Within r²SCAN, La3AgGa (Cmcm) is found to have a fractional change in magnetic moment per fractional change in volume of 1.66 and an inverse volume compressibility of 38.1 GPa.